Formula & Space group & System & Method & Remark & Result \\
\hline
SiH$_2$F* → SiHF* + H* on Si-terminated ZrSi$_2$(021) (c < a < b) & - & - & RPBE//rev-vdW-DF2 & - & activation energy from the adsorbed reactant 0.67 eV \\
TS3 of the aqueous Si(NHSiH$_3$)(NH$_2$)$_2$-NH$_2$ + H2O reaction assisted by NH$_3$ (Si–N cleavage, cluster model of SiN_x) & - & 3 further explicit waters, etchant at 1 mol/L, associative path; at this point: Si-N breaks & B3LYP-D4/C-PCM & - & d(Si–N) for the bond to the leaving group 2.577 Å; magnitude of the imaginary frequency ν‡ 114 1/cm \\
atomic B on B-precovered Rh(111) (23.5 B/nm²) & - & surface cell area 1.57 nm² & optB88-vdW//rev-vdW-DF2 & the same calculation in rev-vdW-DF2 missed its lab check on clean surfaces; the surface itself rearranges; the layer has a lower arrangement that the search missed; the search may have missed a lower arrangement of the layer; the clean surface's cell may differ in width & change in adsorbate binding energy from the clean surface (positive = weakened, negative = strengthened) -0.23 eV \\
bare W(110) surface & - & band of the Mo-O stretch of O bonded to Mo and W (mixed with the W-O stretch of O bonded to Mo and W; one mode per cell) at the reacting site after the step MoO2Cl2 → MoO2Cl* + Cl*, cell area 1.1 nm² & PBEsol & not checked against measurements; the product may have lower forms & IR band intensity per simulation cell (electric field along the surface normal) 2.6 km/mol \\
the reaction Si3H8* → SiH3SiHSiH3* + H* on Si-terminated Mo5Si3(110) & - & - & harmonic transition-state theory on RPBE//rev-vdW-DF2 & it probably has a faster way to split; a reactant or product has no intact minimum & log10 of the reverse rate constant in s⁻¹ at 300 °C, per site at unit coverages -0.3 \\
WO$_3$ in the amorphous state & - & reaction W-O + HCl → W-Cl + H-O of one molecule with one W-O bond, one representative site, d(W–O) = 1.93 Å, ∠W–O–W = 109°, attacked W bound to 6 O, leaving O to 2 W & PBE0-D3(BJ) on r2SCAN+rVV10 geometries & barely checked against measurements; a learned potential made the glass; its cells are open ones, with large voids; probably about 0.2 eV too low, to judge by coupled cluster on molecules; the search is unsure in glasses with a metal; the attacked bond doesn't fully break & E(TS) − E(free molecule) − E(empty glass) 0.67 eV; E$_a$ (from the molecule's lowest state next to the bond) 1.14 eV \\
gaseous Dy(C5H5)2Cl in the saturated vapor over solid Dy(C5H5)2Cl & - & chain structure, space group P212121, 4 formula units per primitive cell & rev-vdW-DF2 & this method missed its lab check on differences between like compounds; melting and decomposition are ignored; this method overstates metal-organics' vapor pressures, on average over tenfold; a very soft mode may overstate the entropy and pressure; this functional's sublimation energies depend on the pseudopotentials & mole fraction at the temperature giving a vapor pressure of 1 Torr 0.00011 \\
wurtzite gallium(III) nitride & No. 186 & Sc$_{Ga}$–Mn$_{Ga}$ complex, charge -1, spin 5/2, about Cs symmetry, nucleus: Ga with 4 N at 1.91 to 1.96 Å, 3.21 Å from the atom with the most spin, mean of 4 alike & DD-PBE0 on HSE06 geometries & - & ⁶⁹Ga quadrupolar coupling constant C$_Q$ -11.1 MHz; local spin population from Voronoi analysis 0.009 electrons \\